Formula & Space group & Method & Remark & Result & experimental value \\
\hline
In$_2$AlN$_3$ & #186 & PBEsol & - & polycrystalline shear modulus in the Voigt-Reuss-Hill approximation 64.98 GPa; polycrystalline Young's modulus (Hill) 170.7 GPa; stiffness matrix element C11 238.4 GPa; stiffness matrix element C12 107.2 GPa; stiffness matrix element C13 97.31 GPa & - \\
PtCo$_2$NiSi$_4$ & #6 & PET-OMat-S (machine-learned potential) & - & polycrystalline shear modulus in the Voigt-Reuss-Hill approximation 76.44 GPa; polycrystalline Young's modulus (Hill) 200.7 GPa & - \\
open-framework Si (Si24) & Cmcm & MACE-MPA-0 (machine-learned potential) & - & polycrystalline shear modulus in the Voigt-Reuss-Hill approximation 41.20 GPa; polycrystalline Young's modulus (Hill) 103.9 GPa; relative energy ΔE vs. the lonsdaleite-type polymorph 105.5 meV/atom; Poisson's ratio (Hill) 0.261; H$_V$ (empirical estimate) 6.222 GPa; isotropic aggregate V$_P$ 7.704 km/s & Si (Fd-3m): shear modulus = 66.6 GPa (isotropic aggregate from single-crystal data), Young's modulus = 160 GPa (300 K, nominal value), longitudinal speed of sound = 9.04 km/s; Si (diamond cubic, Fd-3m): Poisson's ratio = 0.28 (300 K, (100) orientation); Si (diamond, Fd-3m): Knoop hardness = 1150 kgf/mm² (300 K) \\
SiFe$_2$Al & #225 & PBEsol & - & polycrystalline shear modulus in the Voigt-Reuss-Hill approximation 135.8 GPa; polycrystalline Young's modulus (Hill) 341.6 GPa; Poisson's ratio (Hill) 0.257; isotropic aggregate V$_P$ 8.008 km/s; polycrystalline shear wave velocity 4.577 km/s; Debye characteristic temperature from elastic data 687.6 K & - \\
ordered Sr$_{0.5}$Ca$_{0.5}$O & #166 & rigid-ion Morse (force field) & - & polycrystalline shear modulus in the Voigt-Reuss-Hill approximation 51.99 GPa; polycrystalline Young's modulus (Hill) 131.9 GPa; stiffness matrix element C11 158.8 GPa; stiffness matrix element C12 54.09 GPa; stiffness matrix element C13 70.96 GPa; stiffness matrix element C33 147.0 GPa & - \\
ordered In$_{0.5}$Ga$_{0.5}$Sb & #156 & PBEsol & doubtful & polycrystalline shear modulus in the Voigt-Reuss-Hill approximation 24.13 GPa; polycrystalline Young's modulus (Hill) 61.59 GPa; stiffness matrix element C11 79.71 GPa; stiffness matrix element C12 30.91 GPa; stiffness matrix element C13 23.49 GPa; stiffness matrix element C33 98.41 GPa & - \\
ordered GaTe$_{0.5}$Se$_{0.5}$ & #164 & PBE+D3(BJ) & - & polycrystalline shear modulus in the Voigt-Reuss-Hill approximation 17.52 GPa; polycrystalline Young's modulus (Hill) 43.54 GPa; stiffness matrix element C11 79.28 GPa; stiffness matrix element C12 21.30 GPa; stiffness matrix element C13 10.38 GPa & - \\
LuGa$_2$AlO$_6$ & #8 & MACE-MPA-0+D3(BJ) (machine-learned potential) & - & polycrystalline shear modulus in the Voigt-Reuss-Hill approximation 74.42 GPa; polycrystalline Young's modulus (Hill) 191.1 GPa & - \\